Calculated properties

crystal, symmetry, case, theory, remark, result
monoclinic HfO2, #14, "Sr-for-Hf substitution neighboring a W-for-Hf substitution, charge -1, spin 1/2, about C1 symmetry, nucleus: W with 7 O at 1.88 to 2.23 Å, part of the defect and with the most spin", DD-PBE0 on HSE06 geometries, -, local spin population from Voronoi analysis 0.734 electrons
a-GaZnO (Ga:Zn = 5:1), -, "Ga atom (neighbours O at 1.83, 1.85, 1.86 and 1.89 Å; nearest metal Zn at 3.12 Å; 2.65 Å from the defect) at interstitial H (charge 0; as unbonded H; nearest metals Zn at 2.4 Å, Ga at 2.6 Å, Ga at 2.7 Å, Ga at 2.7 Å and Ga at 2.8 Å)", HSE06 on r2SCAN geometries, a learned potential made the glass; this form is never the stable one in HSE06, s-projected atomic spin population (PAW sphere) -0.002 electrons; p-orbital spin population in the atom's PAW sphere -0.003 electrons; spin-up minus spin-down d occupation in the atom's PAW sphere -0.001 electrons
the gas-phase protolysis Pt(CH3)(NH2)2Cp + NH3 → Pt(NH2)3Cp + CH4, -, -, ωB97X-D3(BJ), -, "ΔS‡ (298 K, 1 bar, singlet path, vs. separated reactants) -153.1 J/(mol K); vibrational zero-point component of Δ‡H on the singlet PES referenced to the separated reactants -5.8 kJ mol⁻¹"
the transition state in the aqueous cleavage of the Ge-Si bond of GeH2(SiH3)-SiH3 (a cluster model of SiGe) by HF2⁻, -, "6 further explicit waters, etchant at 1 mol/L, direct path with no adduct; at this point: Si-F forms, Ge-F forms, Ge-Si breaks and H transfer", B3LYP-D4/C-PCM, -, Ge-Si bond distance (bond to the leaving group) 3.261 Å; imaginary-mode frequency νi (magnitude) 506 cm^-1; Ge···F distance for the bond being formed 1.888 Å; angle θ between the incipient bond and the bond to the leaving group (LG) 168 °
"InGaZnO4 (amorphous, surface OH: 6.9 nm⁻²)", -, "band of the O-H stretch of OH bonded to Ga and In (one mode per cell) at the reacting site after the step O-SiH2(NEt2)* + H2O → O-SiH2(OH)* + HNEt2 (earlier: SiH2(NEt2)2 binds at O-H and loses NEt2 as HNEt2), 1.2 nm² surface cell", DFT (PBEsol), "not checked against measurements; one small patch, and a learned potential made the glass; the product may have lower forms", absolute IR intensity A per cell (E-field perpendicular to the surface) 28 km/mol
transition state of the gas-phase reaction MoCp2 + Si(OOH)(OSiH3)3 → MoH(OOSi(OSiH3)3)Cp2, -, triplet path; second reactant: a molecular model of a hydroperoxide; surface modeled: silica, ωB97X-D3(BJ), -, absolute frequency of the imaginary mode 398 cm^-1; q_Hirshfeld (first reactant fragment) 0.64 e; excess of spin-up over spin-down electrons on the first reactant's atoms 1.96
amorphous In-Ga-Zn oxide (In:Ga:Zn = 1:1:2), -, H on metal at interstitial H (charge -1), HSE06 on r2SCAN geometries, "such values missed their lab check, which had only other elements; a learned potential made the glass; some sites include a lasting rearrangement of the glass; most sites probably have a lower form", "unsigned quadrupolar coupling C_Q of the ²H nucleus, average of 33 sites 0.062 MHz; lower end of the range of ²H C_Q magnitudes at 33 sites 0.033 MHz; max. absolute ²H QCC (C_Q, 33 sites) 0.110 MHz; SD (1σ) of abs(C_Q) for ²H over 33 sites 0.021 MHz; ²H NQCC magnitude abs(C_Q), averaged over the 8 sites where it is bonded to 1 Ga and 1 Zn 0.071 MHz; ²H NQCC magnitude abs(C_Q), averaged over the 4 sites where it is bonded to 1 In and 1 Ga 0.075 MHz"
β-Si3N4, -, "Mn-for-Si substitution, net charge: -2, number of unpaired electrons: 5", r2SCAN + T-matrix, not checked against measurements; the defect's scattering is probably a little low; a charged defect's resonance can depend on the cell's size; leaves out scattering by the defect's spin or reorientation; this method makes the pure crystal's conductivity far too high, "lowest-lying phonon scattering resonance frequency, phase-shift derived, sharp or broad 4.4 THz"
non-crystalline Al2O3 layer over a non-crystalline InGaZnO4 underlayer, -, O atom (bonded to 3 Al at 1.81 to 1.88 Å; 0.6 Å into the amorphous Al2O3 from the interface) in a stack, r2SCAN ΔSCF on HSE06 geometries, atoms' shifts narrowly missed their lab check; one small model of the interface, O 1s BE shift (reference: mean peak position inside the amorphous Al2O3 film) -0.27 eV
"InAs (001) (beta2(2x4) reconstruction, otherwise clean)", -, "reaction AsH3(g) + CH3* → AsH2* + CH4(g) (exchange with a surface group; the molecule's H atom bonds to the surface group's C atom, and the rest of the molecule stays on the surface) at a surface In atom at the trench's edge, H bonded to a neighbouring As, A = 2.96 nm² per cell", rev-vdW-DF2//r2SCAN+rVV10, not checked against measurements, "activation energy with respect to the adsorbed reactant 1.00 eV; TS energy vs. separated reactants 0.57 eV; reverse activation energy from the adsorbed products 1.48 eV; overall barrier height, largest energy difference between any state and a later, higher one, counting desorption 1.00 eV"
α-Al2O3, #167, "Y-for-Al substitution neighboring an Y-for-Al substitution, spin-1/2 center with charge -1 and roughly C1 symmetry", DD-PBE0 on HSE06 geometries, -, total aluminum spin population 0.07 electrons; total oxygen spin population 0.37 electrons; total yttrium spin population 0.56 electrons
InAlP2 in the P-4m2 structure with 6.25% substitution of In by Ge (6.8×10²⁰ cm⁻³), -, "atomically ordered alloy, neutral dopants on a regular lattice, r2SCAN cell of the dopant-free crystal, SOC off", TASK on r2SCAN geometries, not checked against measurements, calculated ⟨E⟩ − Ev of the majority-spin impurity band in the bandgap 1.89 eV; calculated lower edge of the majority-spin in-gap impurity band relative to the VBM 1.75 eV; calculated height of the majority-spin in-gap dopant band top above the VB edge 1.97 eV; occupancy of the majority-spin in-gap impurity band 99 %; Ge contribution to the majority-spin impurity band in the band gap 29 %; proportion of the impurity-induced majority-spin gap states on the germanium atom's nearest neighbours 45 %